Calculated properties

crystal & symmetry & functional & result \\
\hline
AgK$_{2}$LiO$_{2}$ & I4/mmm, No. 139 & DFT (PBEsol) & Θ$_{D}$ (elastic) 314.5 K \\
MgCa$_{2}$O$_{3}$ & P$\bar{3}$m1, No. 164 & N12 & atomic volume 11.9 Å^3/atom \\